Relaxed structures from a DFT study of these cases:
- a Si dangling bond (backed by three O) with added O near the interface of nitrided SiO2 on Si(001)
- a Si dangling bond (backed by three O) near the interface of nitrided SiO2 on Si(001)

They can include metastable forms and reference structures, such as a clean host or a free molecule. Learned potentials proposed many of the starting structures, and made any amorphous part.

A periodic cell (H4N9O80Si169, charge -1), relaxed in r2SCAN:
262
Lattice="12.1738 0 0 0 12.1738 0 0.1774 0.0424 29.7856" pbc="T T T"
O 0.764 5.801 0.139
O 4.899 9.905 0.159
Si 1.597 0.324 0.33
O 7.231 2.562 0.295
Si 10.682 11.806 0.304
Si 8.765 3.081 0.508
O 1.316 3.452 0.645
Si 4.054 5.421 0.551
Si 10.794 7.913 0.602
Si 6.387 10.46 0.598
Si 5.788 1.92 0.658
Si 8.482 7.058 0.711
Si 3.45 9.32 0.69
Si 0.087 6.362 1.566
Si 9.792 1.314 1.735
Si 1.427 2.235 1.732
Si 8.606 5 1.846
Si 10.932 9.93 1.782
Si 4.869 3.688 1.888
Si 3.775 7.334 1.865
Si 7.369 8.715 1.895
Si 2.41 10.963 1.934
Si 6.095 0.077 2.04
Si 11.653 1.869 3.095
Si 10.551 5.459 3.074
Si 1.856 6.783 3.118
Si 8.035 0.653 3.224
Si 3.093 2.991 3.241
Si 6.75 4.352 3.183
Si 5.576 7.962 3.229
Si 9.178 9.328 3.246
Si 0.592 10.329 3.224
Si 4.221 11.662 3.3
Si 9.857 7.351 4.434
Si 0.039 0.047 4.522
Si 7.381 2.506 4.535
Si 11.055 3.673 4.516
Si 2.439 4.904 4.479
Si 6.153 6.134 4.585
Si 1.247 8.531 4.575
Si 4.893 9.783 4.568
Si 3.695 1.267 4.69
Si 8.582 11.059 4.666
Si 5.575 1.877 5.948
Si 9.211 3.097 5.893
Si 0.664 4.296 5.906
Si 4.277 5.506 5.875
Si 8.028 6.74 5.863
Si 11.601 7.931 5.914
Si 3.082 9.149 5.926
Si 6.722 10.398 5.938
Si 1.833 0.638 5.956
Si 10.436 11.631 5.962
Si 6.137 0.036 7.309
Si 9.804 1.281 7.29
Si 1.255 2.484 7.294
Si 4.914 3.704 7.276
Si 8.6 4.923 7.263
Si 0.044 6.113 7.278
Si 3.686 7.312 7.276
Si 7.369 8.546 7.254
Si 11.016 9.762 7.285
Si 2.467 10.969 7.288
Si 7.982 0.632 8.64
Si 3.091 3.075 8.648
Si 6.75 4.319 8.625
Si 5.533 7.919 8.62
Si 9.178 9.154 8.638
Si 4.297 11.584 8.644
Si 11.616 1.877 8.663
Si 10.406 5.52 8.652
Si 1.868 6.71 8.654
Si 0.665 10.34 8.661
Si 3.677 1.232 9.995
Si 7.362 2.469 9.966
Si 11.022 3.706 10.015
Si 2.499 4.9 10.033
Si 6.141 6.123 10.027
Si 9.779 7.336 10.024
Si 1.253 8.514 10.041
Si 4.895 9.736 9.992
Si 8.57 10.97 10.003
Si 12.226 12.187 9.984
Si 5.526 1.844 11.303
Si 9.184 3.088 11.331
Si 6.725 10.338 11.34
Si 10.416 11.563 11.342
Si 1.862 0.595 11.371
Si 0.676 4.278 11.391
Si 4.319 5.533 11.415
Si 7.964 6.714 11.406
Si 11.591 7.925 11.412
Si 3.079 9.121 11.398
Si 9.826 1.249 12.631
Si 6.075 12.173 12.647
Si 1.297 2.427 12.726
Si 4.978 3.658 12.688
Si 8.575 4.862 12.756
Si 12.205 6.082 12.764
Si 3.696 7.349 12.835
Si 7.33 8.543 12.757
Si 10.985 9.768 12.77
Si 2.411 10.929 12.76
Si 7.955 0.639 13.873
Si 3.181 3.027 14.025
Si 11.633 1.795 14.057
Si 6.762 4.227 14.125
Si 10.407 5.397 14.137
Si 9.152 9.164 14.113
Si 4.259 11.542 14.05
Si 1.811 6.723 14.156
Si 5.553 7.961 14.207
Si 0.598 10.334 14.21
Si 8.519 11.107 15.329
Si 3.739 1.202 15.406
Si 7.402 2.334 15.383
Si 2.509 4.819 15.357
Si 9.784 7.267 15.389
Si 12.163 0.024 15.546
Si 11.024 3.542 15.509
Si 6.147 6.024 15.503
Si 1.15 8.5 15.624
Si 4.938 9.861 15.564
Si 5.744 1.25 16.643
Si 9.358 2.369 16.705
Si 0.872 3.848 16.706
Si 4.145 5.798 16.727
Si 7.923 6.935 16.725
Si 6.602 11.185 16.713
Si 10.105 12.123 16.744
Si 1.836 0.886 16.761
Si 3.161 8.872 16.823
Si 11.354 8.031 16.934
O 3.687 7.337 17.024
O 7.245 8.45 17.019
H 10.766 9.398 16.971
O 1.376 2.385 17.29
O 0.741 4.898 17.944
H 5.57 1.811 18.008
O 2.262 12.105 18.028
O 9.015 3.159 18.139
O 4.181 5.137 18.218
N 9.947 11.278 18.291
N 7.159 10.746 18.368
Si 7.016 9.04 18.53
N 2.982 9.455 18.468
O 0.374 10.39 18.463
Si 1.915 10.748 18.86
Si 8.373 6.609 19.023
O 5.534 8.668 19.013
Si 8.445 11.601 19.124
O 8.168 1.027 19.29
Si 11.132 7.4 19.307
Si 11.153 10.483 19.29
O 8.091 8.202 19.431
Si 8.362 2.626 19.535
Si 0.809 5.17 19.538
O 7.084 5.757 19.476
Si 4.05 8.7 19.628
Si 3.773 5.55 19.743
N 9.9 6.122 19.693
O 0.375 6.724 19.773
O 6.877 3.211 19.87
O 3.679 7.155 19.965
O 2.308 4.933 20.088
N 10.89 8.927 20.14
O 11.845 4.239 20.211
Si 6.511 4.661 20.515
O 1.957 11.001 20.453
O 11.29 11.588 20.483
O 8.696 11.072 20.636
Si 10.349 4.7 20.704
O 4.913 4.855 20.657
N 9.373 3.212 20.818
O 4.053 9.606 20.976
Si 10.009 11.57 21.486
Si 2.954 10.592 21.662
O 7.326 4.927 21.878
Si 10.738 8.919 21.919
O 9.765 0.809 22.115
O 10.55 5.234 22.227
O 3.518 11.987 22.248
Si 9.33 2.336 22.356
O 9.626 7.953 22.548
O 10.345 10.391 22.504
O 12.178 8.564 22.561
O 2.271 9.775 22.86
O 5.861 0.525 23.055
O 7.89 2.201 23.119
O 10.487 2.908 23.3
Si 7.027 5.639 23.311
O 7.292 7.242 23.294
O 5.433 5.441 23.407
Si 4.325 0.353 23.531
O 0.535 4.348 23.524
Si 11.088 4.391 23.521
Si 1.02 9.167 23.663
Si 8.674 7.9 23.893
Si 7.019 1.153 24.01
O 2.941 5.255 24.036
O 3.887 1.805 24.139
O 7.821 4.846 24.47
O 8.485 9.433 24.464
O 7.885 12.067 24.493
Si 4.431 5.407 24.637
O 1.479 7.958 24.626
O 0.392 10.323 24.589
Si 1.605 4.629 24.69
O 4.14 11.433 24.712
O 10.593 4.95 24.917
O 9.149 6.9 25.022
O 10.263 11.386 25.132
Si 8.723 10.869 25.184
O 6.205 1.852 25.276
Si 4.67 2.443 25.443
O 4.727 4.062 25.499
Si 9.071 5.109 25.544
O 4.634 6.769 25.488
O 1.922 3.305 25.555
O 1.068 5.651 25.797
O 5.362 9.413 25.812
Si 11.675 10.951 25.772
Si 0.929 7.223 25.961
Si 4.352 10.658 26.098
O 9.085 3.428 26.177
O 11.556 7.504 26.266
Si 5.339 7.894 26.421
O 0.324 12.151 26.468
O 2.979 9.982 26.664
O 8.298 10.783 26.743
O 6.833 7.482 26.765
N 3.8 2.047 26.9
O 11.363 9.936 26.985
Si 2.331 2.96 27.079
O 8.753 5.658 27.064
O 1.792 7.696 27.235
O 4.841 11.733 27.229
H 7.343 1.426 27.283
O 10.831 1.689 27.416
Si 9.406 2.485 27.422
O 9.299 8.294 27.43
Si 10.894 8.454 27.381
Si 8.211 7.095 27.505
N 8.267 1.188 27.626
Si 12.215 0.958 27.732
O 4.374 7.993 27.728
Si 2.92 8.723 27.698
O 1.205 2.06 27.766
Si 4.211 0.831 28.038
O 2.382 4.283 28.048
Si 8.425 11.716 28.063
O 9.536 3.373 28.814
O 11.484 8.126 28.843
O 9.848 11.509 28.845
O 2.939 0.388 28.946
O 5.32 1.452 29.036
O 7.852 6.948 29.083
O 7.301 11.083 29.062
H 5.145 5.662 29.182
O 2.613 9.2 29.201
N 0.187 0.19 29.32
Si 2.114 4.74 29.599

A periodic cell (H4N9O80Si169, charge -1), relaxed in r2SCAN:
262
Lattice="12.1738 0 0 0 12.1738 0 0.1774 0.0424 29.7856" pbc="T T T"
O 0.75 5.769 0.151
O 4.86 9.881 0.183
Si 1.601 0.299 0.345
O 7.219 2.581 0.29
Si 10.698 11.745 0.309
Si 8.499 7.045 0.431
Si 8.763 3.068 0.516
Si 4.05 5.407 0.537
O 1.339 3.414 0.616
Si 10.831 7.914 0.55
Si 6.369 10.38 0.602
Si 5.782 1.919 0.652
Si 3.422 9.283 0.713
Si 0.074 6.354 1.567
Si 9.792 1.281 1.711
Si 1.421 2.219 1.73
Si 8.597 5.045 1.746
Si 7.383 8.613 1.799
Si 10.944 9.893 1.796
Si 4.86 3.679 1.884
Si 3.765 7.3 1.875
Si 2.407 10.942 1.946
Si 6.104 0.048 1.998
Si 10.518 5.46 3.04
Si 11.641 1.857 3.081
Si 6.766 4.358 3.134
Si 1.845 6.762 3.121
Si 8.03 0.632 3.201
Si 3.087 2.978 3.237
Si 5.596 7.927 3.195
Si 9.151 9.28 3.199
Si 0.589 10.315 3.236
Si 4.235 11.647 3.282
Si 9.845 7.335 4.419
Si 0.032 0.04 4.517
Si 7.383 2.503 4.497
Si 11.032 3.671 4.487
Si 2.43 4.888 4.478
Si 4.908 9.758 4.538
Si 6.155 6.112 4.569
Si 1.248 8.514 4.577
Si 8.57 11.023 4.627
Si 3.697 1.25 4.676
Si 1.832 0.627 5.945
Si 5.578 1.873 5.924
Si 9.201 3.086 5.874
Si 0.645 4.284 5.889
Si 4.277 5.493 5.863
Si 8.023 6.726 5.854
Si 11.591 7.918 5.902
Si 3.093 9.135 5.908
Si 6.72 10.384 5.923
Si 10.419 11.61 5.938
Si 7.365 8.535 7.244
Si 6.135 0.03 7.289
Si 9.793 1.266 7.269
Si 1.246 2.475 7.28
Si 4.912 3.693 7.264
Si 8.593 4.911 7.253
Si 12.209 6.102 7.267
Si 3.688 7.301 7.265
Si 11.009 9.752 7.273
Si 2.47 10.956 7.273
Si 7.975 0.626 8.629
Si 11.605 1.864 8.647
Si 3.084 3.069 8.635
Si 6.745 4.311 8.617
Si 10.399 5.511 8.644
Si 1.863 6.702 8.64
Si 5.53 7.912 8.614
Si 9.174 9.147 8.63
Si 0.662 10.332 8.646
Si 4.295 11.581 8.631
Si 3.671 1.228 9.985
Si 7.357 2.463 9.959
Si 11.016 3.696 10.004
Si 2.494 4.894 10.022
Si 6.138 6.117 10.022
Si 9.774 7.329 10.018
Si 1.248 8.507 10.03
Si 4.891 9.733 9.983
Si 8.564 10.964 9.994
Si 12.222 12.179 9.972
Si 5.519 1.843 11.297
Si 9.178 3.085 11.326
Si 6.72 10.336 11.334
Si 10.411 11.559 11.333
Si 1.855 0.594 11.363
Si 0.67 4.273 11.382
Si 4.312 5.531 11.409
Si 7.96 6.712 11.402
Si 11.587 7.92 11.406
Si 3.072 9.12 11.39
Si 9.822 1.247 12.626
Si 6.069 12.171 12.642
Si 1.291 2.427 12.722
Si 4.971 3.659 12.685
Si 8.572 4.862 12.754
Si 12.203 6.078 12.759
Si 3.69 7.35 12.832
Si 7.326 8.543 12.755
Si 10.979 9.766 12.764
Si 2.405 10.928 12.754
Si 7.951 0.638 13.868
Si 3.173 3.031 14.024
Si 4.252 11.544 14.047
Si 11.624 1.799 14.056
Si 6.755 4.234 14.123
Si 10.405 5.399 14.137
Si 9.147 9.165 14.113
Si 1.807 6.724 14.157
Si 5.547 7.965 14.204
Si 0.59 10.338 14.206
Si 8.513 11.111 15.332
Si 3.729 1.204 15.403
Si 7.394 2.337 15.372
Si 2.508 4.822 15.365
Si 9.788 7.271 15.393
Si 12.153 0.028 15.546
Si 11.017 3.546 15.514
Si 6.14 6.032 15.506
Si 1.143 8.506 15.623
Si 4.932 9.866 15.563
Si 5.736 1.26 16.637
Si 9.342 2.376 16.705
Si 0.866 3.857 16.712
Si 4.143 5.806 16.739
Si 7.923 6.944 16.721
Si 6.595 11.198 16.713
Si 1.825 0.893 16.759
Si 3.152 8.88 16.821
Si 10.097 12.128 16.752
Si 11.347 8.057 16.943
O 3.669 7.343 17.03
O 7.272 8.473 17.008
H 10.764 9.427 16.957
O 1.368 2.391 17.293
H 5.567 1.826 18.002
O 0.739 4.907 17.953
O 2.245 12.113 18.028
O 8.975 3.175 18.133
O 4.194 5.159 18.239
N 9.938 11.287 18.304
N 7.151 10.763 18.374
Si 7.021 9.056 18.517
N 2.978 9.469 18.466
O 0.368 10.392 18.507
Si 1.914 10.761 18.872
Si 8.369 6.628 19.021
O 5.533 8.662 18.97
Si 8.435 11.617 19.135
O 8.157 1.046 19.309
Si 11.127 7.437 19.326
Si 11.141 10.504 19.321
O 8.087 8.22 19.432
Si 8.342 2.648 19.538
Si 0.811 5.199 19.543
O 7.094 5.769 19.499
Si 4.062 8.721 19.613
N 9.898 6.151 19.692
Si 3.779 5.579 19.76
O 0.373 6.753 19.774
O 6.867 3.236 19.922
O 3.683 7.184 19.979
O 2.309 4.966 20.098
O 11.847 4.272 20.227
N 10.87 8.948 20.19
O 1.992 11.032 20.461
O 11.276 11.64 20.488
Si 6.516 4.697 20.558
O 8.692 11.089 20.649
Si 10.343 4.732 20.693
O 4.917 4.899 20.693
N 9.369 3.245 20.807
O 4.108 9.647 20.945
Si 10 11.608 21.497
Si 3.012 10.621 21.653
O 7.333 4.993 21.921
Si 10.756 8.954 21.983
O 9.71 0.843 22.129
O 10.521 5.278 22.219
O 3.588 12.009 22.247
Si 9.296 2.379 22.342
O 12.229 8.602 22.549
O 10.381 10.446 22.517
O 9.691 8.024 22.759
O 2.344 9.778 22.841
O 7.844 2.306 23.094
O 5.911 0.505 23.173
O 10.443 2.949 23.307
Si 7.058 5.696 23.364
O 7.343 7.289 23.365
O 0.482 4.389 23.535
Si 11.042 4.436 23.509
O 5.468 5.493 23.483
Si 4.345 0.369 23.566
Si 1.086 9.187 23.646
O 2.926 5.269 24.01
Si 8.596 8.15 23.993
Si 7.028 1.276 24.067
O 3.903 1.838 24.135
O 8.3 9.746 24.248
O 7.863 4.888 24.515
O 8.024 0.176 24.646
O 1.536 7.978 24.612
O 0.467 10.361 24.553
Si 1.589 4.649 24.675
Si 4.398 5.464 24.66
O 4.076 11.463 24.739
O 10.461 4.992 24.894
O 10.329 11.369 25.133
Si 8.747 11.007 25.167
O 6.196 1.995 25.299
O 8.964 7.479 25.376
Si 4.636 2.503 25.456
O 1.887 3.32 25.54
O 4.66 4.121 25.535
O 4.55 6.831 25.504
Si 9.04 4.701 25.639
Si 11.765 10.981 25.75
O 1.037 5.672 25.769
O 5.342 9.448 25.808
Si 0.975 7.249 25.947
Si 4.327 10.677 26.116
O 9.055 3.154 26.188
O 11.616 7.581 26.258
Si 5.348 7.924 26.422
O 0.414 12.207 26.41
O 6.832 7.479 26.679
O 2.967 9.998 26.705
O 8.35 10.75 26.711
N 3.758 2.068 26.897
O 8.843 5.605 26.935
O 11.536 10.006 27.006
Si 2.289 2.98 27.073
Si 8.407 7.193 27.072
O 1.869 7.656 27.216
O 4.831 11.764 27.23
O 10.79 1.507 27.444
Si 11.03 8.538 27.42
Si 9.383 2.288 27.523
O 9.455 8.388 27.565
Si 12.251 0.91 27.735
H 7.264 1.346 27.676
Si 2.945 8.719 27.719
N 8.228 1.061 27.796
O 1.142 2.107 27.771
O 4.419 8.038 27.757
Si 4.195 0.859 28.033
O 2.352 4.308 28.028
Si 8.433 11.566 28.105
O 9.535 3.305 28.796
O 7.989 6.928 28.777
O 2.93 0.421 28.95
O 11.681 8.199 28.858
O 9.851 11.356 28.888
O 5.327 1.483 29.005
O 7.273 10.915 29.024
H 5.149 5.661 29.177
O 2.591 9.165 29.22
N 0.205 0.138 29.311
Si 2.109 4.73 29.594

A periodic cell (H4N9O80Si169, net moment 1 μB), relaxed in r2SCAN:
262
Lattice="12.1738 0 0 0 12.1738 0 0.1774 0.0424 29.7856" pbc="T T T"
O 0.757 5.767 0.158
O 4.868 9.879 0.196
Si 1.611 0.295 0.34
O 7.229 2.57 0.312
Si 10.707 11.754 0.302
Si 8.51 7.052 0.425
Si 8.768 3.073 0.512
Si 4.057 5.406 0.531
Si 10.843 7.924 0.547
Si 5.786 1.914 0.648
O 1.352 3.409 0.617
Si 6.376 10.382 0.595
Si 3.425 9.282 0.709
Si 0.085 6.36 1.569
Si 9.804 1.289 1.727
Si 1.431 2.221 1.735
Si 8.599 5.051 1.763
Si 7.388 8.613 1.815
Si 10.947 9.901 1.805
Si 4.869 3.685 1.893
Si 3.771 7.296 1.881
Si 6.11 0.047 2.014
Si 2.415 10.944 1.954
Si 10.526 5.465 3.041
Si 11.654 1.862 3.088
Si 6.773 4.358 3.14
Si 1.85 6.767 3.126
Si 8.039 0.635 3.203
Si 3.098 2.98 3.242
Si 5.598 7.93 3.199
Si 9.159 9.284 3.205
Si 0.594 10.323 3.239
Si 4.241 11.644 3.289
Si 9.854 7.336 4.433
Si 0.04 0.046 4.532
Si 7.387 2.507 4.513
Si 11.042 3.678 4.496
Si 2.438 4.893 4.488
Si 6.162 6.115 4.58
Si 1.255 8.518 4.585
Si 4.915 9.757 4.555
Si 8.577 11.027 4.64
Si 3.704 1.254 4.686
Si 5.585 1.872 5.934
Si 9.213 3.088 5.881
Si 0.654 4.288 5.897
Si 4.284 5.495 5.87
Si 8.029 6.728 5.862
Si 11.599 7.923 5.91
Si 3.097 9.137 5.917
Si 6.728 10.388 5.934
Si 10.427 11.612 5.947
Si 1.841 0.629 5.955
Si 6.142 0.033 7.304
Si 9.8 1.269 7.281
Si 1.254 2.479 7.292
Si 4.918 3.695 7.275
Si 8.601 4.912 7.264
Si 0.044 6.105 7.278
Si 3.694 7.303 7.277
Si 7.373 8.536 7.257
Si 11.016 9.753 7.286
Si 2.477 10.959 7.286
Si 7.983 0.629 8.64
Si 3.091 3.073 8.645
Si 6.752 4.312 8.625
Si 5.536 7.914 8.622
Si 9.181 9.148 8.64
Si 4.302 11.583 8.642
Si 11.614 1.866 8.656
Si 10.407 5.513 8.652
Si 1.87 6.704 8.651
Si 0.669 10.334 8.656
Si 3.677 1.23 9.995
Si 7.363 2.465 9.97
Si 11.022 3.698 10.013
Si 2.501 4.897 10.034
Si 6.144 6.119 10.03
Si 9.781 7.33 10.029
Si 1.254 8.509 10.041
Si 4.897 9.735 9.995
Si 8.571 10.966 10.005
Si 12.229 12.181 9.983
Si 5.525 1.845 11.307
Si 9.185 3.088 11.335
Si 6.727 10.337 11.344
Si 10.418 11.561 11.342
Si 1.863 0.596 11.373
Si 0.676 4.276 11.391
Si 4.319 5.534 11.418
Si 7.966 6.713 11.41
Si 11.594 7.922 11.416
Si 3.079 9.121 11.4
Si 9.827 1.249 12.634
Si 1.296 2.429 12.731
Si 4.978 3.662 12.693
Si 6.075 12.173 12.65
Si 8.578 4.864 12.762
Si 12.209 6.08 12.768
Si 3.697 7.352 12.84
Si 7.332 8.544 12.763
Si 10.985 9.768 12.773
Si 2.41 10.93 12.763
Si 7.956 0.641 13.875
Si 3.179 3.033 14.032
Si 11.63 1.801 14.064
Si 6.761 4.236 14.131
Si 10.41 5.402 14.145
Si 9.153 9.167 14.122
Si 4.258 11.546 14.055
Si 1.813 6.726 14.165
Si 5.553 7.967 14.213
Si 0.596 10.34 14.213
Si 8.518 11.113 15.338
Si 3.734 1.206 15.41
Si 7.399 2.338 15.379
Si 2.514 4.824 15.37
Si 9.795 7.274 15.399
Si 11.023 3.548 15.52
Si 6.147 6.035 15.513
Si 12.157 0.03 15.553
Si 1.148 8.508 15.629
Si 4.938 9.868 15.571
Si 5.741 1.264 16.645
Si 9.348 2.378 16.712
Si 0.872 3.859 16.72
Si 4.148 5.808 16.747
Si 7.929 6.949 16.729
Si 6.6 11.201 16.721
Si 1.83 0.895 16.765
Si 3.157 8.882 16.828
Si 10.101 12.129 16.76
Si 11.353 8.061 16.95
O 3.675 7.344 17.028
O 7.277 8.477 17.011
H 10.771 9.431 16.955
O 1.373 2.393 17.296
H 5.571 1.834 18.007
O 0.746 4.911 17.956
O 2.251 12.112 18.03
O 8.979 3.179 18.136
O 4.197 5.161 18.244
N 9.942 11.288 18.309
N 7.156 10.766 18.379
Si 7.024 9.058 18.523
N 2.982 9.47 18.471
O 0.371 10.393 18.509
Si 1.917 10.762 18.877
Si 8.373 6.631 19.028
O 5.536 8.665 18.971
Si 8.44 11.62 19.142
O 8.162 1.049 19.31
Si 11.132 7.44 19.333
Si 11.146 10.508 19.327
O 8.09 8.223 19.437
Si 8.346 2.651 19.543
Si 0.816 5.202 19.549
O 7.098 5.77 19.499
Si 4.066 8.722 19.619
N 9.903 6.155 19.695
Si 3.783 5.58 19.767
O 0.378 6.756 19.778
O 6.872 3.238 19.926
O 3.687 7.186 19.983
O 2.314 4.967 20.103
O 11.851 4.275 20.228
N 10.875 8.951 20.194
O 1.994 11.033 20.465
O 11.281 11.644 20.492
Si 6.52 4.699 20.561
Si 10.348 4.734 20.694
O 4.922 4.901 20.698
O 8.698 11.093 20.655
N 9.375 3.248 20.811
O 4.111 9.65 20.95
Si 10.006 11.613 21.502
Si 3.016 10.624 21.656
O 7.339 5 21.922
Si 10.761 8.958 21.987
O 9.716 0.846 22.138
O 10.525 5.284 22.219
O 3.592 12.013 22.248
Si 9.302 2.383 22.346
O 10.387 10.45 22.523
O 12.232 8.601 22.554
O 9.695 8.028 22.765
O 2.348 9.785 22.847
O 7.849 2.312 23.098
O 5.915 0.511 23.174
O 10.445 2.957 23.314
Si 7.062 5.7 23.364
O 7.345 7.294 23.373
O 0.486 4.396 23.537
Si 11.046 4.444 23.509
O 5.472 5.494 23.487
Si 4.349 0.376 23.564
Si 1.091 9.188 23.647
O 2.931 5.273 24.016
Si 8.598 8.157 23.992
Si 7.032 1.282 24.066
O 3.909 1.845 24.135
O 8.301 9.753 24.248
O 7.868 4.895 24.517
O 1.544 7.98 24.615
O 0.468 10.358 24.56
O 8.024 0.183 24.657
Si 1.592 4.653 24.677
Si 4.403 5.468 24.664
O 4.08 11.475 24.744
O 10.468 5.004 24.894
O 10.33 11.378 25.139
Si 8.749 11.012 25.165
O 6.203 1.999 25.305
O 8.966 7.495 25.383
Si 4.644 2.509 25.454
O 1.888 3.321 25.542
O 4.663 4.126 25.544
O 4.556 6.832 25.511
Si 9.047 4.71 25.635
Si 11.766 10.983 25.75
O 1.043 5.673 25.777
O 5.345 9.452 25.809
Si 0.981 7.251 25.946
Si 4.332 10.682 26.113
O 9.065 3.162 26.187
O 11.621 7.586 26.26
Si 5.352 7.929 26.423
O 0.417 12.209 26.412
O 6.836 7.49 26.693
O 2.971 10.007 26.709
O 8.353 10.748 26.712
N 3.765 2.07 26.898
O 8.848 5.611 26.935
O 11.531 10.015 27.013
Si 2.296 2.982 27.07
Si 8.414 7.199 27.06
O 1.87 7.661 27.221
O 4.842 11.763 27.234
Si 11.036 8.543 27.419
O 10.801 1.519 27.463
Si 9.39 2.296 27.517
H 7.279 1.335 27.562
O 9.462 8.384 27.583
Si 12.261 0.916 27.73
Si 2.948 8.725 27.715
N 8.232 1.068 27.781
O 1.157 2.107 27.781
O 4.423 8.047 27.762
Si 4.2 0.859 28.027
O 2.358 4.31 28.029
Si 8.436 11.576 28.096
O 9.534 3.31 28.797
O 7.992 6.922 28.784
O 11.693 8.209 28.86
O 9.849 11.376 28.894
O 2.939 0.415 28.952
O 5.325 1.484 29.012
O 7.28 10.924 29.027
H 5.165 5.667 29.18
O 2.595 9.17 29.221
N 0.214 0.14 29.316
Si 2.114 4.728 29.59
